{"compound": "bare (0001) surface of α-Al2O3", "system": "surface Al atom (bonded to 3 O, and to Cl of the adsorbate; 0.3 Å above the adsorbate-free surface's top heavy atom) beside reacted SiMeCl3 (split into CH3Cl2Si (on Al and O) and Cl (on Al)), adsorption density 0.73 nm⁻²", "method": "r²SCAN+rVV10", "remark": "other products may be lower", "Al-O bond length (min) [angstrom]": 1.71, "d_max(Al–O) [angstrom]": 1.72, "bond length between surface Al and adsorbate Cl [angstrom]": 2.38}